Y2TiMoCSi2 (Cm), Cm order with 100% unlike pairs
functional: GGA-PBEsol
volume per atom: 17 Å^3/atom